Calculated properties

DD-PBE0 on HSE06 geometries run on 4H-SiC, fluorine–gallium defect pair (F_C–Ga_Si), 4H polytype, charge +1, spin 1/2, on the hexagonal site of Si and the quasi-cubic site of C, about C1 symmetry, nucleus: C with 4 Si at 1.88 to 1.89 Å, 4.59 Å from the atom with the most spin (remark: this charge is never the stable one) finished: isotropic ¹³C hyperfine coupling constant = 15.9 MHz, anisotropic ¹³C HFC A_aniso (A∥ = A_iso + 2A_aniso) = 1.31 MHz, spin density integrated over the atom's Voronoi cell = 0.014 electrons
RPBE//r2SCAN+rVV10 run on ZnF2(110), reaction Zn(OiPr)* + F* → Zn vacancy + ZnF(OiPr)(g) at a top Zn atom (originally bonded to 5 F), surface unit cell of 1.65 nm² (remark: not checked against measurements) finished: E_des(etch product) = 1.70 eV
r2SCAN on HSE06 geometries run on sinoite (Si2N2O), vanadium substituting for silicon, charge -2, spin 3/2, about C1 symmetry, nucleus: V with 1 O at 1.92 Å and 3 N at 2.04 to 2.05 Å, part of the defect and with the most spin (remark: transition-metal guests' couplings missed their lab check; the orbital term is left out, and may be large) finished: Fermi contact contribution to the ⁵¹V hyperfine coupling = -55.7 MHz, A_dip(⁵¹V) (A_∥ = A_iso + 2A_dip) = 5.45 MHz
rev-vdW-DF2 run on elementary step MoOCl4* → MoOCl3* + Cl* on the Si termination of Mo3Si(110) at 14.8 nm⁻² H precoverage, 1.35 nm² surface supercell (remark: this method missed its lab check on clean surfaces' barriers; the saddle has no imaginary mode on a rigid slab; the layer rearranges into a higher form than its reference, and a lower one may exist; any barrier to entering the layer is left out) finished: apparent activation energy relative to the gas-phase reactant = -2.82 eV
LC-ωPBE-D3(BJ)/SMD//B3LYP-D4 run on aqueous-phase scission of the indium–phosphorus bond in In(OH)2(H2O)-PH2 (a molecular model for InP) by HF, +1 explicit H₂O, etchant 1 mol/L, metal coordinates the incoming group first (remark: this method missed its lab check; the change with temperature is unreliable; the metal has fewer neighbors than in many solids, so may react far more easily than its film; the metal may hold too few waters; ωB97M-V's barriers on metals are below measured ones) finished: lg(k/s⁻¹) per bond from Eyring theory at 80 °C and c(etchant) = 1 mol/L = 1.3
optB88-vdW//rev-vdW-DF2 run on conversion of Al(N(CH3)2)2* and RuCl2(CO)3* into Al(N(CH3)2)2Cl* and RuCl(CO)3* on aluminum/ruthenium-terminated RuAl(110) (remark: this method puts whole depositions too far uphill) finished: reaction energy with each species adsorbed separately = -1.20 eV
rev-vdW-DF2 run on bare AlN(10-10), ordered monolayer of the carboxylic acid C12H22O2 (R-COOH → RCOO* + H*, R = undec-10-enyl, H* on a surface anion), 4.32 molecules per nm², 2 per cell (remark: not checked against measurements) finished: ΔE_rxn per molecule (vs uncoated surface + gas, negative if favourable) = -4.73 eV, area-normalised energy of reaction between the uncoated substrate and the vapour (negative when exothermic) = -20.4 eV/nm²
r2SCAN meta-GGA run on alpha-GaN, aluminum–scandium defect pair (Al_Ga–Sc_Ga), q = 0 (remark: such values missed their lab check) finished: initial-state N 1s BE shift vs. pristine bulk (one atom, 1.2 Å from defect center) = -0.66 eV, initial-state N 1s BE shift vs. pristine bulk (one atom, 2.0 Å from defect center) = -0.06 eV, initial-state N 1s BE shift vs. the perfect crystal (avg. of 2 atoms, 2.6 Å from defect center) = -0.45 eV, initial-state N 1s BE shift vs. the perfect crystal (avg. of 2 atoms, 3.0 Å from defect center) = -0.21 eV, initial-state N 1s BE shift vs. pristine bulk (one atom, 3.5 Å from defect center) = -0.39 eV